According to r²SCAN, the (010) surface of Sc2S3 (space group Fddd) has an ionization potential of 5.83 eV.
At the r²SCAN level, the (104) surface plane of Mg2CaBaP2F2 (space group P4/nmm, No. 129) shows an ionization potential of 3.73 eV.
According to r²SCAN+rVV10, the (100) surface plane of Cs2Ge2S5 (space group C2/c, No. 15) has an ionization potential of 5.44 eV.
According to r²SCAN+rVV10, the (101) surface plane of CuLi3O3 (space group P42/mnm, No. 136) has an ionization potential of 4.84 eV.
At the r²SCAN level, the (111) surface plane of HfSi2O6 (space group C2/c, No. 15) shows an ionization potential of 6.87 eV.
According to r²SCAN, the (100) surface plane of AuLaO3 (space group Pbcm, No. 57) has an ionization potential of 5.03 eV.
At the r²SCAN level, the (011) surface of Mg4Sb2O9 (space group P-1) shows an ionization potential of 5.66 eV.
According to r²SCAN, the (110) surface of YBO3 (space group Cmcm) has an ionization potential of 6.37 eV.
According to r²SCAN, the (121) surface of PrScO3 (space group Pnma) (remark: 4f levels left out) has an ionization potential of 6.14 eV.
At the r²SCAN+U+rVV10 level, the (0001) surface plane of molybdenum trichloride (space group P-31c, No. 163) shows an ionization potential of 7.50 eV.
According to r²SCAN+U+rVV10, the (011) surface plane of VGa2O4 (space group Imma, No. 74) has an ionization potential of 4.78 eV.
At the r²SCAN level, the (010) surface plane of ScSbO4 (space group C2/c, No. 15) shows an ionization potential of 8.41 eV.
According to r²SCAN+rVV10, the (001) surface of K3Ca2Cl7 (space group I4/mmm) has an ionization potential of 7.10 eV.
At the r²SCAN level, the (10-1) surface of LiErO2 (space group P21/c) (remark: 4f levels left out) shows an ionization potential of 5.25 eV.
According to r²SCAN, the (111) surface of Si(CN2)2 (space group Pn-3m) has an ionization potential of 4.70 eV.
At the r²SCAN+D4 level, the (001) surface plane of Bi2OSe2 (space group P4/nmm, No. 129) shows an ionization potential of 5.35 eV.
According to r²SCAN+rVV10, the (10-1) surface of Ba2GeTe2Se2 (space group P21/m) has an ionization potential of 4.33 eV.
At the r²SCAN+rVV10 level, the (11-20) surface of AlSiCN (space group P3m1) shows an ionization potential of 5.40 eV.
According to r²SCAN, the (100) surface of SrUO3 (space group Pnma) has an ionization potential of 3.06 eV.
At the r²SCAN+rVV10 level, the (001) surface plane of InHg2AgSe4 (space group I-42m, No. 121) shows an ionization potential of 5.51 eV.
At the r²SCAN+rVV10 level, the (10-1) surface plane of BiAsTe3 (space group P21/m, No. 11) shows an ionization potential of 5.16 eV.
According to r²SCAN+U, the (010) surface of GdBiCr2O8 (space group Imm2) has an ionization potential of 5.62 eV.
At the r²SCAN+rVV10 level, the (011) surface plane of cesium monoantimonide (space group P212121, No. 19) shows an ionization potential of 2.14 eV.
According to r²SCAN, the (-111) surface of Li5Cu2Ni3O10 (space group P-1) has an ionization potential of 5.44 eV.